Computed values

compound	case	method	remark	F dissociation energy to interstitial F 6.3 Å into a-InGaZnO₄, E_F at the VBM of a-InGaZnO₄ [eV]	F dissociation energy to interstitial F 6.3 Å into a-InGaZnO₄, E_F at mid-gap of a-InGaZnO₄ [eV]	E_bind (> 0 if bound) relative to interstitial F 6.3 Å into amorphous InGaZnO₄, E_F at CBM (a-InGaZnO₄) [eV]
tungsten on the gallium site with added fluorine near the interface of a-Al₂O₃ on a-InGaZnO₄	2.4 angstroms inside the InGaZnO₄ (amorphous) from interface 1	HSE06 hybrid DFT	one site in one model; includes a wider rearrangement of the stack; not checked against measurements	-1.06	1.56	1.70